Calculated properties

Compound; Method; Remark; Result
Si with 30% Ge, doped with 10^19.25 cm⁻³ B, grown at 900 °C with 10^0 bar of hydrogen, annealed at 625 °C; VASP (PBEsol with hybrid band edges); an upper limit; decimal logarithm of the compensation charge density in cm⁻³ 12
SnS:Na (N_Na = 10^16.3 cm⁻³, T_growth = 300 °C, anion share = 1); VASP (PBEsol with hybrid band edges); an upper limit; decimal logarithm of the compensation charge density in cm⁻³ 12
ZnTe, doped with 10^17.5 cm⁻³ N, grown at 500 °C with anion share 0 and 10^−1 bar of hydrogen, annealed at 450 °C; VASP (PBEsol); an upper limit; decimal logarithm of the compensation charge density in cm⁻³ 12
BAs:Be (N_Be = 10^19.3 cm⁻³, T_growth = 900 °C, anion share = 1); our DFT code (r2SCAN); an upper limit; decimal logarithm of the compensation charge density in cm⁻³ 12
WS2:Ta (N_Ta = 10^20.7 cm⁻³, T_growth = 900 °C, anion share = 0.8); VASP (PBEsol with hybrid band edges); an upper limit; decimal logarithm of the compensation charge density in cm⁻³ 12
WS2-based alloy (WSe2 fraction: 17%, dopant: Nb, doping level: 10^20.49/cm³, growth temp.: 1100 °C, anion share: 0.9); VASP (PBEsol with hybrid band edges); an upper limit; decimal logarithm of the compensation charge density in cm⁻³ 12
GaAs with 10% GaP, doped with 10^15.4 cm⁻³ Be, grown at 800 °C with anion share 0.55; HSE (33% exact exchange) defect energies in mass action; an upper limit; decimal logarithm of the compensation charge density in cm⁻³ 12
SnO, doped with 10^18.85 cm⁻³ Na, grown at 295 °C with anion share 1 and 10^−2.5 bar of hydrogen, annealed at 275 °C; our DFT code (r2SCAN); "hydrogen from H2 or its compound with the anion, whichever gives it the lower chemical potential; an upper limit"; decimal logarithm of the compensation charge density in cm⁻³ 12
WSe2, doped with 10^19 cm⁻³ Nb, grown at 1000 °C with anion share 0.3 and 10^−3.5 bar of hydrogen, annealed at 425 °C; our DFT code (r2SCAN); an upper limit; decimal logarithm of the compensation charge density in cm⁻³ 12
Cu2O:Na (N_Na = 10^17 cm⁻³, T_growth = 450 °C, anion share = 0); VASP (PBEsol); an upper limit; decimal logarithm of the compensation charge density in cm⁻³ 12
CuGaO2 with 10^20.5 magnesium dopant atoms per cubic centimetre, synthesized at 350 °C with the anion share set to 0.5 and the copper share to 1; our DFT code (r2SCAN); an upper limit; decimal logarithm of the compensation charge density in cm⁻³ 12
GaSb:Zn,Te ([Zn] = 10^20.62 cm⁻³, [Te] = 10^20 cm⁻³) grown at 700 °C with anion share 0.9; our DFT code (r2SCAN); -; "decimal logarithm of the compensation charge density in cm⁻³ 19.03; log₁₀ solid solubility (cm⁻³) 20.88; supersaturation in energy terms -0.0435 eV"
Ge:Ga (N_Ga = 10^19.8 cm⁻³, T_growth = 900 °C); HSE (25% exact exchange in Si, 33% in Ge) defect energies with mass action; an upper limit; decimal logarithm of the compensation charge density in cm⁻³ 12
InSe with 20% GaSe, doped with 10^15 cm⁻³ Cd, grown at 325 °C with anion share 1; our DFT code (r2SCAN); an upper limit; decimal logarithm of the compensation charge density in cm⁻³ 12
MoS2-based alloy (WS2 fraction: 20%, dopant: Nb, doping level: 10^20.05/cm³, growth temp.: 1100 °C, anion share: 0.5); VASP (PBEsol with hybrid band edges); an upper limit; decimal logarithm of the compensation charge density in cm⁻³ 12
GaAs, doped with 10^18 cm⁻³ Zn, grown at 520 °C with anion share 0.5; VASP (PBEsol); an upper limit; decimal logarithm of the compensation charge density in cm⁻³ 12
MoSe2:Nb (N_Nb = 10^20.6 cm⁻³, T_growth = 900 °C, anion share = 0.8); our DFT code (r2SCAN); an upper limit; decimal logarithm of the compensation charge density in cm⁻³ 12
diamond (C), doped with 10^18.5 cm⁻³ B, grown at 1500 °C; VASP (PBEsol); an upper limit; decimal logarithm of the compensation charge density in cm⁻³ 12
GaAs, doped with 10^18.3 cm⁻³ Be, grown at 575 °C with anion share 0.5 and 10^−0.5 bar of hydrogen, annealed at 575 °C; our DFT code (r2SCAN); an upper limit; decimal logarithm of the compensation charge density in cm⁻³ 12
Si, doped with 10^18.4 cm⁻³ Ga, grown at 850 °C; VASP (PBEsol); an upper limit; decimal logarithm of the compensation charge density in cm⁻³ 12
Ge:Zn (N_Zn = 10^15.4 cm⁻³, T_growth = 700 °C); VASP (PBEsol); an upper limit; decimal logarithm of the compensation charge density in cm⁻³ 12
MoS2–WS2 alloy (30% WS2) doped with Nb to 10^20.7 cm⁻³, grown at 1100 °C, anion share 0.88 and a hydrogen partial pressure of 10^−4 bar, with a post-growth anneal at 675 °C; VASP (PBEsol with hybrid band edges); "hydrogen from H2 or its compound with the anion, whichever gives it the lower chemical potential; an upper limit"; decimal logarithm of the compensation charge density in cm⁻³ 12
aluminum-doped 4H-SiC with a doping concentration of 10^18.3 cm⁻³, grown at 1350 °C, an anion share of 1 and a hydrogen pressure of 10^−1 bar; our DFT code (r2SCAN); "hydrogen from H2 or its compound with the anion, whichever gives it the lower chemical potential; an upper limit"; decimal logarithm of the compensation charge density in cm⁻³ 12
Si, doped with 10^20.02 cm⁻³ B, grown at 900 °C; VASP (PBEsol); an upper limit; decimal logarithm of the compensation charge density in cm⁻³ 12
BAs–BP alloy (10% BP) doped with Be to 10^19.2 cm⁻³, grown at 725 °C, anion share 1 and a hydrogen partial pressure of 10^−3.5 bar, with a post-growth anneal at 575 °C; VASP (PBEsol with hybrid band edges); an upper limit; decimal logarithm of the compensation charge density in cm⁻³ 12
InP, doped with 10^17 cm⁻³ Mg, grown at 700 °C with anion share 0.7; our DFT code (r2SCAN); an upper limit; decimal logarithm of the compensation charge density in cm⁻³ 12
ZnO, doped with 10^15 cm⁻³ Li, grown at 1000 °C with anion share 0.84 and 10^−1 bar of hydrogen, annealed at 750 °C; our DFT code (r2SCAN); "hydrogen from H2 or its compound with the anion, whichever gives it the lower chemical potential; an upper limit"; decimal logarithm of the compensation charge density in cm⁻³ 12
WS2:Sb (N_Sb = 10^18.4 cm⁻³, T_growth = 650 °C, anion share = 0.3); VASP (PBEsol with hybrid band edges); an upper limit; decimal logarithm of the compensation charge density in cm⁻³ 12